* MoNi2Zn (space group P4/mmm), (110) surface, 5.6 Å film: r2SCAN surface formation energy 2.47 J/m^2
* hexagonal FePt5 (space group P-62m, hexagonal), (10-10) surface, 12.4 Å film: MEAM (force field) surface formation energy 2.35 J/m^2
* tetragonal TaCo2Ni (space group I-4m2, tetragonal), (1 0 0) surface, 3.6 Å film: vdW-DF-cx (remark: doubtful: it includes the strain energy of another functional's geometry) surface formation energy 3.35 J/m^2
* cubic VRuCoGa (space group F-43m, cubic), (1 1 0) surface, 8.2 Å film: PBEsol surface formation energy 2.19 J/m^2
* K2LaO6At (space group Fm-3m), (110) surface, 6.1 Å film: PBEsol surface formation energy 0.86 J/m^2
* Co3Cu2 (space group R-3m), (10-11) surface, 8.5 Å film: PBEsol surface formation energy 2.50 J/m^2
* Y4Ir2Pd (space group R-3m), (10-11) surface, 8.2 Å film: rMS-RPBEl (remark: doubtful: it includes the strain energy of another functional's geometry) surface formation energy 1.32 J/m^2
* CdO (space group P63/mmc), (10-11) surface, 8.2 Å film: LDA (remark: doubtful: it includes the strain energy of another functional's geometry) surface formation energy 1.27 J/m^2 [measured: CdO (Fm-3m): mean surface energy = 0.5 J/m² (rough surface enthalpy from heat of dissolution of powder, heat of solution calorimetry)]
* rhombohedral MnFe2Ni2 (space group R-3m, rhombohedral), (0001) surface, 4.0 Å film: PBEsol surface formation energy 2.61 J/m^2
* tetragonal V4Rh4Co (space group I4/mmm, tetragonal), (0 0 1) surface, 7.3 Å film: r²SCAN+rVV10 surface formation energy 3.20 J/m^2
* TiRh2Al3 (space group P4/mmm), (110) surface, 6.2 Å film: SOGGA (remark: doubtful: it includes the strain energy of another functional's geometry) surface formation energy 2.18 J/m^2
* monoclinic Pb3Zn2S2Te3 (space group Cm, monoclinic), (0 1 0) surface, 4.1 Å film: PBEsol surface formation energy 0.22 J/m^2
* orthorhombic NiIn2 (space group Fddd, orthorhombic), (0 1 0) surface, 9.4 Å film: LDA (remark: doubtful: it includes the strain energy of another functional's geometry) surface formation energy 1.08 J/m^2
* BaTa2O6 (space group P-31m), (11-20) surface, 10.7 Å film: GAM (remark: doubtful: it includes the strain energy of another functional's geometry) surface formation energy 0.67 J/m^2
* MgCd2Zn2Se5 (space group R3m), (11-20) surface, 8.3 Å film: PBEsol surface formation energy 0.35 J/m^2
* hexagonal Nb2NiAl3 (space group P6_3/mmc, hexagonal), (10-10) surface, 4.4 Å film: r2SCAN surface formation energy 2.23 J/m^2
* cubic TaRuCoZn (space group F-43m, cubic), (1 1 0) surface, 16.9 Å film: r²SCAN+rVV10 surface formation energy 3.02 J/m^2
* triclinic Ni2SeTe2 (space group P-1, triclinic), (0 0 1) surface, 9.9 Å film: PET-OMat-S (machine-learned potential) (remark: doubtful: the cells may differ in a second way, such as a distortion that only some of them made, so their differences needn't come from the stated change) surface formation energy 0.04 J/m^2
* monoclinic vanadium sesquioxide (V2O3) (space group C2/m, monoclinic), (1 0 0) surface, 9.9 Å film: r2SCAN surface formation energy 1.17 J/m^2
* orthorhombic YCuO3 (space group Pbcm, orthorhombic), (0 1 0) surface, 6.1 Å film: r²SCAN+rVV10 surface formation energy 1.37 J/m^2
* monoclinic calcium tungstate (CaWO4) (space group P2/c, monoclinic), (0 1 0) surface, 11.5 Å film: r2SCAN surface formation energy 0.39 J/m^2
* tetragonal NaMgSb (space group P4/nmm, tetragonal), (1 0 1) surface, 11.8 Å film: r2SCAN surface formation energy 0.69 J/m^2
* tetragonal Ti5Te4 (space group I4/m, tetragonal), (1 0 1) surface, 13.8 Å film: LDA (remark: doubtful: it includes the strain energy of another functional's geometry) surface formation energy 1.37 J/m^2
* cubic V2MoFe (space group Fm-3m, cubic), (1 1 0) surface, 4.1 Å film: PET-OMat-S (machine-learned potential) surface formation energy 2.52 J/m^2
* orthorhombic Zr2O (space group Pnnm, orthorhombic), (0 0 1) surface, 9.6 Å film: r2SCAN surface formation energy 1.83 J/m^2
* hexagonal Ca3Mg3In2 (space group P-62m, hexagonal), (10-10) surface, 6.9 Å film: PET-OMat-S (machine-learned potential) surface formation energy 0.71 J/m^2
* PtNi2Ge4 (space group R-3m), (0001) surface, 16.9 Å film: r²SCAN-L (remark: doubtful: it includes the strain energy of another functional's geometry) surface formation energy 1.08 J/m^2
* rhombohedral FrCrSe2 (space group R-3m, rhombohedral), (11-20) surface, 3.9 Å film: optB86b-vdW+U (remark: doubtful: it includes the strain energy of another functional's geometry) surface formation energy 0.37 J/m^2
* monoclinic ordered Hg0.5Zn0.5S0.5Se0.5 (space group Pm, monoclinic), (0 1 0) surface, 14.1 Å film: vdW-DF2 (remark: doubtful: it includes the strain energy of another functional's geometry) surface formation energy 0.23 J/m^2
* monoclinic NbWPd2Si2 (space group P2_1/m, monoclinic), (0 1 0) surface, 7.4 Å film: PBEsol surface formation energy 2.48 J/m^2
* tetragonal ZrIr2In (space group I4/mmm, tetragonal), (1 0 0) surface, 4.3 Å film: vdW-DF-C09 (remark: doubtful: it includes the strain energy of another functional's geometry) surface formation energy 2.36 J/m^2
* tetragonal BaGaAl (space group P4/nmm, tetragonal), (1 0 0) surface, 4.4 Å film: HSE06 (remark: doubtful: it includes the strain energy of another functional's geometry) surface formation energy 0.68 J/m^2